Computed values

Ti₅FeSb₃ (titanium iron antimonide) in P6₃/mcm / r2SCAN meta-GGA / volume per atom: 18 Å³/atom
CaAu₂GaSn intermetallic in P4/nmm / r2SCAN meta-GGA / volume per atom: 22 Å³/atom
Gd₃Ni₆Ga₂ intermetallic in Im3̄m / r2SCAN meta-GGA / volume per atom: 16 Å³/atom
SrRh₆Se₈ (strontium rhodium selenide) in R3̄ / r2SCAN meta-GGA / volume per atom: 20 Å³/atom
PdAu2Sn2Sb2 in C2/m / r2SCAN meta-GGA / volume per atom: 23 Å³/atom
ThAg₂P₂ (thorium silver phosphide) in P3̄m1 / r2SCAN meta-GGA / volume per atom: 21 Å³/atom
La₄PtBr₅ (lanthanum platinum bromide) in P1̄ / r²SCAN+rVV10 / volume per atom: 32 Å³/atom
La₃AgGa₃Ge₂ (lanthanum silver gallium germanide) in P6̄2m / r2SCAN meta-GGA / volume per atom: 23 Å³/atom